Computed values

* Al/F co-doped CaTiO3 perovskite (1 Al replacing Ti and 1 F replacing O per 8 f.u.), stress-free P1 cell, most stable ordering found, pseudocubic frame with a ≤ b ≤ c: PBEsol on r2SCAN+rVV10 geometries (remark: not checked against measurements) mean Z*aa(Ca) 2.41 e, mean Born charge of calcium in the b direction 2.44 e, site-averaged BEC of Ca along c 2.50 e, mean Z*aa(Ti) 6.66 e, mean Born charge of titanium in the b direction 6.65 e, site-averaged BEC of Ti along c 6.44 e
* Mg-doped CaTiO3 perovskite (1 Mg replacing Ca per 8 f.u.), stress-free, space group Pm, pseudocubic axes a ≤ b ≤ c: PBEsol on r2SCAN+rVV10 geometries (remark: not checked against measurements) mean Z*aa(Ca) 2.42 e, mean Born charge of calcium in the b direction 2.42 e, site-averaged BEC of Ca along c 2.46 e, mean Z*aa(Mg) 2.42 e, mean Born charge of magnesium in the b direction 2.25 e, site-averaged BEC of Mg along c 2.11 e
* perovskite-phase CaTiO3 with 1 scandium and 1 tantalum co-substituted for titanium in every 8 formula units, stress-free P1 cell, most stable ordering found, pseudocubic frame with a ≤ b ≤ c: PBEsol on r2SCAN+rVV10 geometries (remark: not checked against measurements) mean Z*aa(Ca) 2.41 e, mean Born charge of calcium in the b direction 2.44 e, site-averaged BEC of Ca along c 2.48 e, mean Z*aa(Ti) 6.58 e, mean Born charge of titanium in the b direction 6.50 e, site-averaged BEC of Ti along c 6.54 e
* perovskite CaTiO3 with 3 La for Ca and 3 Al for Ti in 8 formula units, one quasi-random cell, stress-free, space group P1, pseudocubic axes a ≤ b ≤ c: PBEsol on r2SCAN+rVV10 geometries (remark: not checked against measurements) mean Z*aa(Ca) 2.55 e, mean Born charge of calcium in the b direction 2.52 e, site-averaged BEC of Ca along c 2.72 e, mean Z*aa(La) 4.16 e, mean Born charge of lanthanum in the b direction 4.35 e, site-averaged BEC of La along c 4.03 e
* CaTiO3 in its perovskite form, (001) film clamped to the lattice of SrRuO3, space group Pmn21, pseudocubic axes a ≤ b: PBEsol on r2SCAN+rVV10 geometries (remark: not checked against measurements) mean Z*aa(Ca) 2.50 e, mean Born charge of calcium in the b direction 2.50 e, site-averaged BEC of Ca along c 2.40 e, mean Z*aa(Ti) 5.90 e, mean Born charge of titanium in the b direction 5.90 e, site-averaged BEC of Ti along c 6.79 e
* CaHfO3 in its perovskite form, (110)-oriented film under +2% biaxial strain, Pnma phase, pseudocubic axes with a ≤ b: PBEsol on r2SCAN+rVV10 geometries (remark: not checked against measurements) mean Z*aa(Ca) 2.45 e, mean Born charge of calcium in the b direction 2.45 e, site-averaged BEC of Ca along c 2.37 e, mean Z*aa(Hf) 5.65 e, mean Born charge of hafnium in the b direction 5.65 e, site-averaged BEC of Hf along c 5.53 e
* perovskite CaTiO3 with 2 substitutional Nb_Ti and 1 V_Ca in 8 formula units, stress-free P1 cell, most stable ordering found, pseudocubic frame with a ≤ b ≤ c: PBEsol on r2SCAN+rVV10 geometries (remark: not checked against measurements) mean Z*aa(Ca) 2.42 e, mean Born charge of calcium in the b direction 2.43 e, site-averaged BEC of Ca along c 2.48 e, mean Z*aa(Nb) 7.88 e, mean Born charge of niobium in the b direction 7.62 e, site-averaged BEC of Nb along c 7.48 e
* Sn-doped CaTiO3 perovskite (4 Sn replacing Ti per 8 f.u.), single stress-free SQS cell, P1, axes apc ≤ bpc ≤ cpc: PBEsol on r2SCAN+rVV10 geometries (remark: not checked against measurements) mean Z*aa(Ca) 2.40 e, mean Born charge of calcium in the b direction 2.47 e, site-averaged BEC of Ca along c 2.46 e, mean Z*aa(Ti) 6.09 e, mean Born charge of titanium in the b direction 5.80 e, site-averaged BEC of Ti along c 5.84 e
* RP-phase Ca2HfO4, (001) film under 0% biaxial strain, Pbca, axes of the ideal Ruddlesden-Popper cell with a ≤ b: PBEsol on r2SCAN+rVV10 geometries (remark: not checked against measurements) mean Z*aa(Ca) 2.31 e, mean Born charge of calcium in the b direction 2.31 e, site-averaged BEC of Ca along c 2.51 e, mean Z*aa(Hf) 5.52 e, mean Born charge of hafnium in the b direction 5.52 e, site-averaged BEC of Hf along c 4.81 e